Simulation summary

PET-OMat-S+D3(BJ) (machine-learned potential) gives Ti2Fe2Rh2GaAl (P-4m2) (shear strain of +2.25% between the [100] and [001] directions) a strain energy Es of 2.416 meV per atom and a shear component of the stress tensor of 2.672 GPa.
PET-OMat-S (machine-learned potential) gives FeAuSb4 (P2/m) (-1.5% biaxial strain in the (001) plane) a strain energy Es of 4.030 meV per atom and an avg. in-plane stress (+ = tension) of -1.809 GPa.
WC predicts that BaCuO2 (Cmmm) (uniaxial [010] strain of -0.8%) has a strain energy Es of 0.643 meV per atom and a uniaxial tensile stress (negative in compression) of -1.732 GPa.
MACE-MPA-0 (machine-learned potential) gives CoNiSi4 (Pmmn) (-1.5% isotropic strain within the (100) plane) a strain energy Es of 6.074 meV per atom and an avg. in-plane stress (+ = tension) of -5.076 GPa.
PET-OMat-S (machine-learned potential) gives Sr2Si3 (Cmcm) (+1.2% isotropic strain within the (001) plane) a strain energy Es of 1.543 meV per atom and an avg. in-plane stress (+ = tension) of 0.825 GPa.
PET-OMat-S (machine-learned potential) gives AlBN2 (P-4m2) (+3% biaxial strain in the (110) plane) a strain energy Es of 20.66 meV per atom and an avg. in-plane stress (+ = tension) of 12.95 GPa.
MEAM (force field) gives CoNi5 (P4/mmm) (biaxially strained by +1.5% in the (001) plane, cell otherwise fixed) a strain energy Es of 6.274 meV per atom and an avg. in-plane stress (+ = tension) of 5.898 GPa.
DFT (PBEsol) predicts that TaNbAu8Ag2 (P4/mmm) (uniaxial [001] strain of +0.75%) (remark: doubtful) has a strain energy Es of 0.142 meV per atom.
PET-MAD-S 1.6 (machine-learned potential) gives Zr3NiO (Cmcm) (biaxially strained by -3% in the (001) plane, cell otherwise fixed) a strain energy Es of 32.51 meV per atom and an avg. in-plane stress (+ = tension) of -11.43 GPa.
DFT (PBEsol) gives tetragonal SrHfO3 (uniaxial [110] strain of -1.5%) a strain energy Es of 2.837 meV per atom and a uniaxial tensile stress (negative in compression) of -4.314 GPa.
DFT (r2SCAN) predicts that Pb4SnSe3Te2 (R3m) (+1.5% biaxial strain in the (11-20) plane, other dimensions held) (remark: doubtful: the cells may differ in a second way, such as a distortion that only some of them made, so their differences needn't come from the stated change) has a strain energy Es of 0.794 meV per atom and an avg. in-plane stress (+ = tension) of 0.842 GPa.
PET-OMat-S (machine-learned potential) gives InBi (P4/nmm) (-1.2% isotropic strain within the (100) plane) a strain energy Es of 1.232 meV per atom and an avg. in-plane stress (+ = tension) of -0.428 GPa.
DFT (PBEsol) gives LuF3 (Pm-3m) (uniaxial [001] strain of +1.2%) a strain energy Es of 1.509 meV per atom and a uniaxial tensile stress (negative in compression) of 2.556 GPa.
PET-OMAD-S+D3(BJ) (machine-learned potential) predicts that TlGaF6 (R-3) (+3% biaxial strain in the (0001) plane) has a strain energy Es of 2.360 meV per atom and an avg. in-plane stress (+ = tension) of 0.896 GPa.
DFT (r2SCAN) predicts that M-Nb2O5 (I4/mmm) (uniaxial [110] strain of -1%) has a strain energy Es of 1.303 meV per atom and a uniaxial tensile stress (negative in compression) of -2.987 GPa.
AM05 predicts that anhydrous phase B (Mg14Si5O24) (+1% isotropic strain within the (001) plane) has a strain energy Es of 1.954 meV per atom and an avg. in-plane stress (+ = tension) of 3.091 GPa.